Computed values

rev-vdW-DF2 gives rhombohedral PbSi3C3Sn (R3m, No. 160) a density of 6.086 g/cm^3, a mean nearest-neighbour distance of 2.064 Å, an a-axis lattice constant of 3.138 Å, a c-axis lattice parameter of 42.83 Å and an average distance from the Pb site to its first coordination shell of 2.809 Å.
PBE gives orthorhombic AuIn8Sb (C222, No. 21) a density of 7.455 g/cm^3, a mean nearest-neighbour distance of 2.916 Å, an a-axis lattice constant of 6.943 Å, a b-axis lattice constant of 12.01 Å, a c-axis lattice parameter of 6.608 Å and an avg. NN distance at the In site (6 neighbors) of 3.157 Å.
PBE gives spinel cadmium indium oxide (Fd-3m, No. 227) (+0.75% biaxial strain in the (110) plane) a density of 6.642 g/cm^3, a mean nearest-neighbour distance of 2.215 Å, a d_min(In–first shell) of 2.210 Å and a maximum distance from In to its first-shell neighbors of 2.220 Å. In experiments on unstrained CdIn2O4 (spinel, Fd-3m), the density is 6.92 g/cm³ (powder).
PBE gives orthorhombic lutetium orthoniobate (LuNbO4) (Cmmm, No. 65) a density of 7.040 g/cm^3, a mean nearest-neighbour distance of 2.024 Å, an a-axis lattice constant of 6.884 Å, a b-axis lattice constant of 7.084 Å, a c-axis lattice parameter of 3.210 Å and an avg. NN distance at the Lu site (6 neighbors) of 2.216 Å.
PBEsol gives tetragonal Ga2AsBi (P-4m2, No. 115) a density of 6.483 g/cm^3, a mean nearest-neighbour distance of 2.563 Å, an a-axis lattice constant of 4.242 Å, a c-axis lattice parameter of 6.027 Å and a shortest distance between bismuth and a neighbouring atom of 2.687 Å.
r²SCAN+rVV10 gives hexagonal Al2B2N3Sb (P-6m2, No. 187) a density of 3.519 g/cm^3, a mean nearest-neighbour distance of 2.145 Å, an a-axis lattice constant of 3.704 Å and an avg. NN distance at the Sb site (3 neighbors) of 2.138 Å.
r2SCAN predicts that monoclinic ordered ZnS0.5Se0.5 (Cm, No. 8) has a density of 4.754 g/cm^3, a mean nearest-neighbour distance of 2.367 Å, an a-axis lattice constant of 14.48 Å, a b-axis lattice constant of 3.903 Å, a c-axis lattice parameter of 6.756 Å and a lattice parameter β (conventional cell) of 117.8 deg.
PBEsol gives tetragonal Ge2HfTiO6 (I4mm, No. 107) a density of 6.063 g/cm^3, a mean nearest-neighbour distance of 1.955 Å, an a-axis lattice constant of 5.438 Å and an avg. NN distance at the Ge site (8 neighbors) of 2.542 Å.
PBE predicts that hexagonal MgMn6Sn6 (P6/mmm, No. 191) (spins alternating (10-11) planes) has a density of 7.488 g/cm^3 and a mean nearest-neighbour distance of 2.775 Å.
r2SCAN predicts that monoclinic HfGe2SiO8 (C2/m, No. 12) has a density of 6.888 g/cm^3, a mean nearest-neighbour distance of 1.844 Å, an a-axis lattice constant of 8.778 Å, a b-axis lattice constant of 5.896 Å, a c-axis lattice parameter of 4.472 Å and a lattice parameter β (conventional cell) of 91.65 deg.
PBE predicts that tetragonal ordered Hf0.5Ti0.5S2 (I-4m2, No. 119) has a density of 4.417 g/cm^3, a mean nearest-neighbour distance of 2.446 Å, an a-axis lattice constant of 4.951 Å, a c-axis lattice parameter of 10.88 Å and an avg. NN distance at the S site (3 neighbors) of 2.480 Å.
PBEsol gives monoclinic Fe3CoB4 (Pc, No. 7) a density of 7.219 g/cm^3, a mean nearest-neighbour distance of 1.951 Å, an a-axis lattice constant of 4.108 Å, a b-axis lattice constant of 4.108 Å, a c-axis lattice parameter of 7.634 Å and a lattice parameter β (conventional cell) of 105.6 deg.
rev-vdW-DF2 gives orthorhombic Sn2BiTaO6 (Pmm2, No. 25) a density of 7.248 g/cm^3, a mean nearest-neighbour distance of 2.071 Å, an a-axis lattice constant of 3.887 Å, a b-axis lattice constant of 7.977 Å, a c-axis lattice parameter of 5.344 Å and an avg. NN distance at the Sn site (6 neighbors) of 2.549 Å.
r2SCAN predicts that HfZrN2 (C2/m) has a density of 10.49 g/cm^3, a mean nearest-neighbour distance of 2.244 Å, an a-axis lattice constant of 5.581 Å, a b-axis lattice constant of 9.647 Å, a c-axis lattice parameter of 5.568 Å and a lattice parameter β (conventional cell) of 109.4 deg.
r2SCAN predicts that cubic nickel(II) chromite (NiCr2O4) (Fd-3m, No. 227) (+3% biaxial strain in the (001) plane) has a density of 5.215 g/cm^3, a mean nearest-neighbour distance of 1.974 Å, a d_min(Ni–first shell) of 1.972 Å, a maximum distance from Ni to its first-shell neighbors of 1.972 Å and a perpendicular strain ε⊥ along the (001) normal of -4.548 %. In the lab, unstrained NiCr2O4 (spinel, Fd-3m) shows a density of 5.27 g/cm³.
PBEsol gives Heusler Ni2MnSb (Fm-3m) a density of 9.185 g/cm^3, a mean nearest-neighbour distance of 2.585 Å, an a-axis lattice constant of 5.969 Å and an avg. NN distance at the Sb site (8 neighbors) of 2.585 Å. Experiment gives Ni2MnSb (Fm-3m) a = 5.985 Å (L2_1 (Heusler)).
PBE predicts that hexagonal ScAlSi (P-6m2, No. 187) has a density of 3.096 g/cm^3, a mean nearest-neighbour distance of 2.585 Å, an a-axis lattice constant of 4.119 Å, a c-axis lattice parameter of 3.650 Å and an avg. NN distance at the Al site (3 neighbors) of 2.378 Å.
PBE+D3(BJ) predicts that CaSrF4 (P4/nmm) has a density of 3.476 g/cm^3, a mean nearest-neighbour distance of 2.276 Å, an a-axis lattice constant of 4.569 Å, a c-axis lattice parameter of 9.323 Å and an avg. NN distance at the Sr site (5 neighbors) of 2.322 Å.
PBE predicts that orthorhombic Ta2Ru3Ni3 (Pmmm, No. 47) has a density of 12.82 g/cm^3, a mean nearest-neighbour distance of 2.644 Å, an a-axis lattice constant of 3.739 Å, a b-axis lattice constant of 3.854 Å, a c-axis lattice parameter of 7.561 Å and an avg. NN distance at the Ni site (12 neighbors) of 2.675 Å.
rVV10 predicts that trigonal ordered ReS1.5Se0.5 (P3m1, No. 156) has a density of 7.999 g/cm^3, a mean nearest-neighbour distance of 2.445 Å, an a-axis lattice constant of 3.253 Å, a c-axis lattice parameter of 12.40 Å and an avg. NN distance at the Re site (6 neighbors) of 2.465 Å.
PBEsol gives gamma-Si3N4 (Fd-3m) a density of 4.013 g/cm^3, a mean nearest-neighbour distance of 1.806 Å, an a-axis lattice constant of 7.744 Å and a shortest distance between silicon and a neighbouring atom of 1.776 Å. Measurements on Si3N4 (Fd-3m) find a density of 4 g/cm³ (cubic spinel, X-ray density, X-ray diffraction) and a = 7.8 Å (γ, powder, X-ray diffraction).
PBEsol predicts that hexagonal La5Pb3C (P63/mcm, No. 193) has a density of 8.256 g/cm^3, a mean nearest-neighbour distance of 3.028 Å, an a-axis lattice constant of 9.530 Å, a c-axis lattice parameter of 6.793 Å and an avg. NN distance at the C site (8 neighbors) of 2.825 Å.
PBE gives monoclinic In3AlB2P6 (Cm, No. 8) a density of 4.004 g/cm^3, a mean nearest-neighbour distance of 2.193 Å, an a-axis lattice constant of 6.590 Å, a b-axis lattice constant of 11.42 Å, a c-axis lattice parameter of 6.743 Å and a lattice parameter β (conventional cell) of 108.9 deg.
r2SCAN gives trigonal ordered In0.25Ga0.75N (P3m1, No. 156) a density of 6.340 g/cm^3, a mean nearest-neighbour distance of 1.975 Å, an a-axis lattice constant of 3.272 Å, a c-axis lattice parameter of 21.47 Å and an avg. NN distance at the N site (4 neighbors) of 2.009 Å.